| crystal | space group | case | functional | result | experiment |
|---|---|---|---|---|---|
| Ga2SiSe | I-42d | - | HSE06 hybrid DFT | formation energy -0.31 eV atom⁻¹ | - |
| CuScTi9O20 | C2/m | - | r2SCAN meta-GGA | G 45 GPa; Young's modulus 125 GPa | - |
| CaBi2O4 | P42/mbc | - | r2SCAN meta-GGA | calculated minimum vertical gap between the valence and conduction bands 3.09 eV | - |
| TlLaTe2 | R-3m | point defect H_i | r2SCAN, against HSE06's band edges | donor transition level below the conduction band minimum 1.33 eV; acceptor ionisation energy (EA − EV) 0.15 eV; deepest defect level measured from the nearest band edge 0.15 eV; formation energy of H_i⁺ at the VBM relative to H2 gas 1.60 eV | - |
| KSb5S8 | Pc | - | r2SCAN+rVV10 | calculated energy gap 1.77 eV | optical gap = 1.82 eV (crystalline) |
| Pt4Sn3Ge | P63/mmc | (10-10) facet, slab: large | BEEF-vdW, on RPBE's structures | E_ads(H) from BEEF-vdW -0.07 eV; E_ads of CO (BEEF-vdW) -0.72 eV; hydrogen adsorption energy minus CO adsorption energy calculated with the BEEF-vdW functional 0.65 eV | - |
| Si3O6S | P1 | - | HSE06 hybrid DFT | calculated energy gap 3.45 eV | - |
| Mg3Mo3O8 | P21 | - | r2SCAN+U | formation energy -2.42 eV atom⁻¹ | - |